Computed values

| Formula | Symmetry | Case | Theory | Remark | Surface energy γ [J/m2] | experiment |
|---|---|---|---|---|---|---|
| AgCu | P4/nmm | (001)-oriented surface, 21.5 Å thin film | EAM (force field) | - | 0.9 | - |
| GaIn2P3 | Imm2 | (100)-oriented surface, 6.0 Å thin film | PBE+D3(BJ) | doubtful: it includes the strain energy of another functional's geometry | 0.9 | - |
| Sr4As2O | I4/mmm | (100) surface, 12.0 Å film | SevenNet-0 (machine-learned potential) | - | 0.5 | - |
| LaNi2Si2 | I4/mmm | (100)-oriented surface, 8.2 Å thin film | r²SCAN | doubtful: it includes the strain energy of another functional's geometry | 1.5 | - |
| MoTi | Cmmm | (010)-oriented surface, 4.6 Å thin film | EAM (force field) | - | 1.8 | - |
| NiCu5 | C2/m | (010) surface, 3.6 Å film | GGA-PBE | - | 1.6 | - |
| Rb2PdAgF6 | I4/mmm | (100) surface, 6.1 Å film | PET-MAD-S 1.6 (machine-learned potential) | - | 0.4 | - |
| alpha-Ta2C | P-3m1 | (10-10) surface, 5.4 Å film | PET-OMat-S (machine-learned potential) | - | 3.2 | - |
| beta-MoNi4 | - | (110)-oriented surface, 4.1 Å thin film | WC | doubtful: it includes the strain energy of another functional's geometry | 2.9 | - |
| As2CrV | Pmc2_1 | (110)-oriented surface, 14.4 Å thin film | GGA-PBEsol | - | 1.5 | - |
| HfN2Ta | P-6m2 | (11-20)-oriented surface, 7.6 Å thin film | GGA-PBE | - | 2.3 | - |
| CNZr2 | R-3m | (10-10)-oriented surface, 4.7 Å thin film | LDA | doubtful: it includes the strain energy of another functional's geometry | 3.6 | - |
| GeMoSi3W | P4mm | (110)-oriented surface, 6.8 Å thin film | GGA-PBEsol | - | 2.3 | - |
| CdS | P6_3mc | (10-10)-oriented surface, 3.6 Å thin film | GGA-PBEsol | doubtful: it includes the strain energy of another functional's geometry | 0.3 | - |
| Si4TiW | F222 | (110)-oriented surface, 4.0 Å thin film | LDA | - | 2.3 | - |
| NbPSe | Immm | (100)-oriented surface, 6.9 Å thin film | r²SCAN | doubtful: it includes the strain energy of another functional's geometry | 1.2 | - |
| B20 MnSi | P2_13 | (001)-oriented surface, 6.7 Å thin film | PET-OMat-S (machine-learned potential) | - | 2.1 | - |
| white tin (Sn) | - | (110)-oriented surface, 10.5 Å thin film | LDA | - | 0.7 | Sn (I41/amd): mean surface energy 0.68 J/m² (polycrystal) |
| Co4HfZrSi4 | C2/m | (010) surface, 7.4 Å film | r2SCAN+rVV10 | doubtful: it includes the strain energy of another functional's geometry | 3.1 | - |
| F2N2SiZr | Fdd2 | (010)-oriented surface, 9.8 Å thin film | GGA-PBEsol | - | 0.9 | - |
| B8FeMn | P2/m | (110)-oriented surface, 5.0 Å thin film | LDA | doubtful: it includes the strain energy of another functional's geometry | 2.2 | - |
| AlN3Sc2 | Cmcm | (001)-oriented surface, 6.5 Å thin film | LAK | doubtful: it includes the strain energy of another functional's geometry | 1.0 | - |
| Pb4S3Se | R-3m | (10-10)-oriented surface, 6.1 Å thin film | LDA | - | 0.6 | - |
| Co | Fm-3m | (110)-oriented surface, 4.9 Å thin film | GGA-PBE | doubtful: it includes the strain energy of another functional's geometry | 3.3 | Co (Fm-3m): mean surface energy 2.282 J/m² (high temperature, near melting point) |
| antifluorite Mg2Pb | - | (111)-oriented surface, 8.0 Å thin film | GGA-PBE | - | 0.4 | - |
| SnGeSTe | Cm | (010) surface, 6.3 Å film | WC | doubtful: it includes the strain energy of another functional's geometry | 0.4 | - |
| CaCrO4 | I4_1/amd | (110)-oriented surface, 13.0 Å thin film | r2SCAN+rVV10 | doubtful | 0.7 | - |
| Ni3Sn2Sb2 | C2/m | (110) surface, 7.7 Å film | MACE-MPA-0 (machine-learned potential) | - | 0.8 | - |
| BaSi | Cmcm | (100) surface, 5.0 Å film | GGA-PBE | - | 0.7 | - |
| O4SiSn | P-42_1m | (001)-oriented surface, 11.9 Å thin film | GGA-PBE | - | 2.3 | - |
| N2TaW | P3m1 | (11-20)-oriented surface, 9.0 Å thin film | LDA | - | 1.5 | - |
| BiCuOTe | P4/nmm | (100)-oriented surface, 6.1 Å thin film | GGA-PBE | - | 0.4 | - |